Computed values

Q: What does GGA-PBEsol give for AuCu3-type Sn3U (remark: not the ground state; doubtful)?
A: The magnetic moment is 0.31 μB per atom.

Q: What does vdW-DF-C09 give for trigonal In2Mg2S3Te2 (space group No. 164)?
A: The calculated smallest direct gap is 1.508 eV.

Task: estimate the BEEF-vdW result for tetragonal Ag2HfMgSe4 (space group No. 82).
Answer: formation energy -0.77 eV per atom

Task: estimate the MACE-MPA-0+D3(BJ) (machine-learned potential) result for monoclinic CaCd2K2Te4 (space group No. 12) (remark: without LO-TO splitting).
Answer: highest zone-center phonon 183 cm⁻¹